When LiYI2Br2 (P2/m) is calculated with DD-PBE0, the calculated Eg is 4.2 eV.

When a Sb-for-Sn substitution (site 2 of 3) in orthorhombic La2PdCu3Sn4 (C222) (1 out of 12) is calculated with GGA-PBEsol, the energy of substitution is 0.0 eV.

We ran GGA-PBEsol on orthorhombic Tl2Cu2GeTe4(110) surface (Fmm2) (film thickness 4.1 Å) and found that its VBM depth below vacuum is 4.9 eV.

When Cd3ZnO4 (Pmn21) is calculated with r²SCAN, the a-axis lattice constant is 7.053 angstrom, the b-axis lattice constant is 6.116 angstrom and the unit-cell edge length c is 5.570 angstrom.